DFT results

- non-crystalline Ga2O3, O atom (bonded to 3 Ga; 3.41 Å from the defect) at an O vacancy holding one H (charge -1; as H on metal; the missing O was bonded to 3 Ga; nearest metals Ga at 1.4 Å, Ga at 1.5 Å, Ga at 2.6 Å, Ga at 2.8 Å and Ga at 3.4 Å): r²SCAN (remark: not checked against measurements; a learned potential made the glass; the structure isn't a minimum in HSE06; metals trap two of the electrons; without the cell's charged background, about 0.2 eV higher per unit of positive charge; with the core hole its sign may differ) initial-state O 1s core-level binding energy shift relative to the O average in the defect-free film -0.12 eV, initial-state contribution to the O 1s binding energy shift, referenced to the same atom with no defect present -0.32 eV
- one Ti atom adsorbed on the Pt(111) slab with an applied equibiaxial tensile strain of 1.5%: PBEsol d_min(adatom–Pt) at the lowest-energy adsorption site 2.33 Å, adsorption height at the most stable site, measured from the clean surface's topmost atom 1.53 Å, Bader charge at the most stable site 1.36 e, magnitude of the adatom's Hirshfeld magnetic moment (spin only) at the lowest-energy site 0.00 μ_B, energy cost of moving from the fcc to the hcp hollow -0.053 eV
- clean bixbyite In2O3(111) surface, F atom (bonded to 2 In of the surface) of reacted F2 (split into 2 × F (on In)), adsorbate coverage of 0.56 per nm²: HSE06 ΔSCF on r²SCAN+rVV10 geometries (remark: not checked against measurements; other products may be lower) F 1s BE shift (reference: F attached to F in F2 vapor) -7.99 eV
- HfSiO4 in I41/amd, Cu on Hf's site, charge +1, spin 2, about C1 symmetry, nucleus: Cu with 5 O at 1.93 to 2.06 Å, part of the defect and with the most spin: r²SCAN on HSE06 geometries (remark: transition-metal guests' couplings missed their lab check; a lower, rearranged state exists; much of the isotropic part may be the PAW potential's error; the orbital term is left out, and may be large) copper-63 isotropic hyperfine parameter -114 MHz
- gas-phase ethyl-for-hydrogen exchange CpRu(CO)2(C2H5) + GeH4 → CpRu(CO)2H + GeH3CH2CH3: transition-state theory with Eckart tunneling on PBE0-D3(BJ)//ωB97X-D3(BJ) (remark: not checked against measurements; part of the path wasn't followed, so the barrier may be higher) log10(k∞/cm³ molecule⁻¹ s⁻¹) at 100 °C -39.2, log10(k∞/cm³ molecule⁻¹ s⁻¹) at 200 °C -33.7, log10(k∞/cm³ molecule⁻¹ s⁻¹) at 300 °C -30.1, log10(k∞/cm³ molecule⁻¹ s⁻¹) at 400 °C -27.6
- fluorinated monoclinic HfO2(001), with 7.6 bridging F per nm², reacted trisilylamine (split into H6NSi2 (on Hf) and SiH3 (on O)), coverage 0.95 per nm²: r²SCAN on r²SCAN+rVV10 geometries (remark: one of several forms of this termination; the surface is metastable, as it has a lower form; other products may be lower) adsorbate-induced vacuum level shift relative to the adsorbate-free surface -0.36 eV
- NH2 adsorbed on fluorinated anatase TiO2(001), with 4.7 terminal F per nm², coverage 0.78 per nm², intact: r²SCAN+rVV10 (remark: the real surface's reconstruction is left out) min. d(N–Ti), adsorbate N to surface Ti 2.15 Å, largest-magnitude change in N-H bond length on adsorption (signed) -0.005 Å
- Ge (germanium), P_Ge–Al_Ge complex, lowest formation energy configuration for each q: r²SCAN V_rel (q = 0) -2.8 Å³, slope of the defect formation energy versus biaxial strain in the (001) plane (tensile positive) for charge state 0 16 meV/%, dE_f/dε for uniaxial stress ∥ [110] (ε > 0 in tension, q = 0, min. over orientations) 6 meV/%, highest slope of formation energy vs. tensile strain among defect orientations, uniaxial stress along [110], charge 0 9 meV/%
- Nb on W's site in amorphous W50Si20N30, mean over sites: r²SCAN (remark: not checked against measurements; a learned potential made the glass; some hops don't start from their lowest state; sites were chosen for an easy hop of the host's atom) energy gained on bringing a W vacancy from far away to a neighbouring site 0.22 eV, migration barrier into a neighboring W vacancy 1.01 eV, Q − Q_self for the vacancy hop, with W as the self-diffusing atom (barrier difference less binding) -0.53 eV
- wurtzite ZnO in P63mc, Ag on Zn's site next to Si on Zn's site, charge +2, C1 symmetry, local vibrational mode: the 2nd highest of 4: HSE06 at r²SCAN's lattice (remark: its lab check passed, but had no case like this) ν_harm 839 1/cm
- α-cristobalite SiO2(101) with 4.9 single silanols per nm², reaction Ta-O-H* + SiCl4 → Ta-O-SiCl3* + HCl (next cycle's ligand exchange; following O-H* + TaCl5 → O-TaCl4* + HCl and then O-TaCl4* + H2O → O-TaCl3(OH)* + HCl and then O-TaCl3(OH)* + H2O → O-TaCl2(OH)2* + HCl and then O-TaCl2(OH)2* + H2O → O-TaCl(OH)3* + HCl and then O-TaCl(OH)3* + H2O → O-Ta(OH)4* + HCl; the grafted Ta is bonded to one O and one OH of the surface), 1.63 nm² cell: transition-state theory on rev-vdW-DF2//r²SCAN+rVV10 (remark: r2SCAN+rVV10 missed its lab check on barriers) log_10 k(300 °C) for barrier crossing by the adsorbed reactant (k in s⁻¹) 8.9, log_10 k(400 °C) for barrier crossing by the adsorbed reactant (k in s⁻¹) 9.6
- wurtzite AlN in P63mc, Ir on Al's site, charge 0, spin 1, about C3v symmetry: DD-PBE0 on HSE06 geometries spin population summed over all Al atoms 0.15 electrons, spin population summed over all Ir atoms 1.22 electrons, spin population summed over all N atoms 0.63 electrons
- In-Ga-Zn oxide (amorphous, 4:1:1 metal atomic ratio), O atom (bonded to 3 In, 1 Ga and 1 Zn at 1.97 to 2.60 Å), defect-free, melt-quenched sample 5: HSE06 on r²SCAN geometries (remark: such values missed their lab check; a learned potential made the glass) electric quadrupole coupling constant C_Q of the O-17 nucleus 1.96 MHz
- dissociation of adsorbed CH3CH2I to adsorbed CH3CHI and H on Ru(0001) with 2.5 preadsorbed acetylacetonate ligands per nm², 1.59 nm² cell, acac: acetylacetonate: RPBE//rev-vdW-DF2 (remark: the barrier may be too high, as the path starts above the reactants' lowest state) reverse barrier height, Eb,rev, from products at infinite separation on the surface 0.71 eV, transition-state level on the energy profile, with the gas-phase reactant as zero 1.50 eV
- hexagonal germanium dioxide, S_O, total spin moment of 0 μB in the +2 charge state and 1 μB in the +1 charge state, with a metastable structure in the +2 charge state: HSE06 (remark: the same atoms are lower as another defect) (2+/+) level relative to the valence band maximum 1.17 eV, (2+/+) level's depth below the conduction band minimum 4.42 eV
- AlCl3/Rh(100) adsorption system: optB88-vdW//rev-vdW-DF2 (remark: the same calculation in rev-vdW-DF2 missed its lab check on binding energies) harmonic ΔG_ads at 200 °C, 10 Pa -1.15 eV, harmonic ΔG_ads at 300 °C, 10 Pa -0.91 eV, harmonic ΔG_ads at 400 °C, 10 Pa -0.66 eV
- ordered In0.5Al0.5P in #115, La_In: HSE06 La–P nearest-neighbour bond length for charge 0 2.77 Å, distance of the La atom from the lattice site, charge 0 0.06 Å
- Co (cobalt) in #225, under uniaxial tension along [111], all other stress components relaxed: PBEsol (remark: past the first instability in PBEsol) ε_trans (⊥ load, ⊥ [1-10]) at ε_axial = +12.5% -1.9 %, ε_trans (⊥ load, ⊥ [1-10]) at ε_axial = +15% -2.1 %, ε_trans (⊥ load, ⊥ [1-10]) at ε_axial = +17.5% -2.4 %, ε_trans (⊥ load, ⊥ [1-10]) at ε_axial = +20% -2.6 %, ε_trans (⊥ load, ⊥ [1-10]) at ε_axial = +22.5% -2.8 %, ε_trans (⊥ load, ⊥ [1-10]) at ε_axial = +25% -2.9 %
- elementary step SiH4(ads) + I(ads) → SiH3(ads) + HI(ads) on tetragonal MoSi2(112) (Si termination) precovered with 5.6 I nm⁻², in-plane cell area 1.24 nm²: optB88-vdW//rev-vdW-DF2 (remark: the same calculation in rev-vdW-DF2 missed its lab check on clean surfaces' barriers; the surface itself rearranges; the search may have missed a lower arrangement of the layer) reverse barrier height, Eb,rev, from products at infinite separation on the surface 0.95 eV, transition-state destabilisation relative to the clean surface, both energies referenced to the gas (positive = less stable) 1.33 eV
- theta-phase CuAl2, (112)[1-10] symmetric tilt GB, Mg on Cu site, substitutional at the most open Cu site, one solute per 0.83 nm²: r²SCAN (remark: not checked against measurements) E_seg vs. substitutional solute in bulk CuAl2 (E_seg < 0: segregation favored) -0.89 eV
- amorphous In-Zn oxide (In:Zn = 5:1), In atom (neighbours O at 2.12, 2.17, 2.18, 2.26 and 2.31 Å; H at 1.94 Å; nearest metal Zn at 3.22 Å; 1.94 Å from the defect) at interstitial H (charge -1; as H on metal; nearest metals In at 1.9 Å, In at 2.0 Å, In at 2.9 Å, In at 3.1 Å and In at 3.3 Å): LAK ΔSCF on r²SCAN geometries (remark: not checked against measurements; a learned potential made the glass; usually not the lowest form at this charge; includes a lasting rearrangement of the glass; without the cell's charged background, about 0.2 eV higher per unit of positive charge) In 3d core-level binding energy shift relative to the In average in the defect-free film 0.10 eV
- tetragonal strontium titanate in #140, Ru_Ti, net spin moment: 2 μB for charge +2, 3 μB for charge +1: r²SCAN (remark: depends on the cell's size; may include a distortion of the host itself; such values missed their lab check) effective phonon frequency ħΩ for charge state +2 in the +2/+1 configuration coordinate diagram 38 meV, reorganisation energy λ for q = +1, starting at the q = +2 equilibrium geometry 0.69 eV, Huang–Rhys factor S for relaxation in charge state +1 from the geometry of charge state +2 13, effective phonon frequency ħΩ for charge state +1 in the +2/+1 configuration coordinate diagram 41 meV, FWHM at 0 K of the luminescence from electron capture by a centre of charge +2 0.50 eV
- In-Ga-Zn oxide (amorphous, 1:2:1 metal atomic ratio), O atom (neighbours Ga at 1.81 Å (which has 4 O), Zn at 2.04 Å (5 O), In at 2.11 Å (6 O)), quenched sample no. 7, free of defects, convolved with a 1 eV broadening function, energies calibrated on the observed peak of ZnO: r²SCAN with a full core hole (remark: such values missed their lab check; a learned potential made the glass) onset energy of the oxygen K-edge NEXAFS spectrum at the 0.25 Mb level 531.64 eV, intensity-weighted mean energy of the O K-edge absorption (528–548 eV) 538.12 eV, 1st peak energy in O K-XANES (of 4 peaks) 533.9 eV, O K-edge XAS peak position (peak 2 of 4) 536.2 eV, O K-edge XANES peak position (peak 3 of 4) 538.4 eV, energy of the 4th of 4 peaks in the oxygen K-edge X-ray absorption spectrum 540.7 eV
- non-crystalline Ru60Al15C25, quenched from the melt, no thermal motion: LDA + Kubo-Greenwood on PBEsol geometries (remark: the same calculation in r2SCAN missed its lab check on glasses; some light atoms bonded to each other; not fully relaxed; a learned potential made the glass) ρ0 166 uOhm cm
- SiC (silicon carbide) in #216, Ga_Si substitutional defect at a 90° Shockley partial with C core, Burgers vector 1/6⟨112⟩, line along ⟨110⟩, glide plane (111), core structure: glide set, with the double-period reconstruction, one defect per 12.3 Å of line: r²SCAN (remark: this method missed its lab check in Si) binding energy to the dislocation (positive = attractive) at a Fermi level 0.52 eV above the VBM 0.53 eV, binding energy to the dislocation (positive = attractive) at a Fermi level 1.72 eV above the VBM 0.53 eV
- reaction Ir(cyclo[CCH2CH2CHCHCH2CH2CH])(MeCp)* → Ir(MeCp)* + cyclo[CCH2CH2CHCHCH2CH2CH]* on Ir(111) precovered with 3.7 N per nm², in-plane cell area 1.61 nm²: harmonic transition-state theory on rev-vdW-DF2 (remark: this method missed its lab check on clean surfaces' barriers; an adsorbate's ring lies on the surface, and has nearly left its metal; DFT didn't follow the whole path) log10 kf(200 °C) in s⁻¹ -5.8, log10 kf(300 °C) in s⁻¹ -2.4, log10 kf(400 °C) in s⁻¹ 0.0
- fluorinated silicate glass (SiOF) containing 7 at.% F (Si36F8O68 cell), reaction Si-O + HBr → Si-Br + H-O of one molecule with one Si-O bond, single typical site: bond length 1.62 Å, Si under attack with 4 O neighbors, departing O with 2 Si neighbors and a bond angle of 150°: transition-state theory on r²SCAN+rVV10 (remark: not checked against measurements; the glass is a bond-switching model; may be several orders of magnitude too high; rough, as the saddle's unstable mode wasn't resolved; no tunnelling or back reaction) log10(k/s⁻¹) at 25 °C, with the molecule already next to the bond -18.5, decadic logarithm of the rate in s⁻¹, normalised per bond, with the dissolved molecules in equilibrium with 1 bar of gas at 25 °C -24.0
- antipolar orthorhombic (Pbca) HfO2 doped with 12.5 cat.% Gd, charge-compensated by oxygen vacancies on 3.12% of the O sites, in-plane lattice fixed to the polar phase's (001) plane at +2% biaxial strain, most stable orientation of this phase, one Hf28Gd4O62 special quasirandom structure: PBEsol (remark: not checked against measurements) shortest pseudocubic lattice parameter 4.985 Å, intermediate pseudocubic lattice parameter 5.165 Å, length of the longest pseudocubic cell edge 5.355 Å
- gas-phase insertion Pt(MeCp)(CH3)3 + SiF2 → Pt(SiF2CH3)(MeCp)(CH3)2: ωB97X-D3(BJ) R_Pt–C (reacting bond in reactant 1) 2.05 Å, Pt–C Mayer bond order in the first reactant (reacting bond) 0.95, first reactant's Hirshfeld charge on platinum 0.49 e
- CH2C(CH)O on the Al/Ru-terminated (110) surface of RuAl: r²SCAN+rVV10//rev-vdW-DF2 (remark: the same calculation in rev-vdW-DF2 missed its lab check; the slab's lower magnetic state isn't used) formation energy w.r.t. CH4(g) + H2O(g) + H2(g) 2.86 eV
- amorphous SiC:H with a hydrogen content of 42 at.% (simulation cell Si40C44H60), reaction Si-Si + H2S → Si-SH + H-Si of one molecule with one Si-Si bond, reactant complex, at a typical 2.47 Å Si–Si bond, attacked Si bonded to 3 C and 1 Si, leaving Si to 3 C and 1 Si at 101°, 110° and 119° to the bond: r²SCAN+rVV10 (remark: the glass is a bond-switching model) distance of the leaving Si from the Si under attack 2.61 Å, distance between the attacked Si and the S of the molecule 2.45 Å, separation of the migrating hydrogen from the molecule-derived sulfur 1.37 Å, r(leaving Si···transferred H) 4.06 Å
- 2H-stacked MoTe2 (P63/mmc) in which sulfur substitutes for 1% of the tellurium atoms (impurity density 2.6×10²⁰ cm⁻³), layered bulk crystal, periodic neutral dopants, pristine r2SCAN+rVV10 cell, no SOC: LAK on r²SCAN+rVV10 geometries (remark: not checked against measurements) change in VBM energy due to doping, with the host atom cores as reference 0.010 eV, band-unfolding weight of the VBM state 99 %, fraction of the valence band edge state on sulfur 0.5 %, shift of the conduction band minimum on doping, referenced to the host atomic cores 0.006 eV, band-unfolding weight of the CBM state 99 %, fraction of the conduction band edge state on sulfur 0.2 %